DFT results

[r2SCAN] substitutional Si_Ni at the coincidence boundary between NiAl (110) and N-terminated wz-AlN (000-1), minimum-energy site, areal solute density 1/0.93 nm⁻², commensurate 8:11 surface cells, θ = 12.4°, ε(AlN) = 3.7%, -2.7% (remark: an idealized interface, with no sites tried inside the AlN): nearest Ni neighbour distance from the Si solute = 2.29 angstrom, nearest Al neighbour distance from the Si solute = 2.66 angstrom, Q_Bader(Si solute) = -0.01 e, silicon solute atomic volume from Voronoi analysis = 11.5 Å3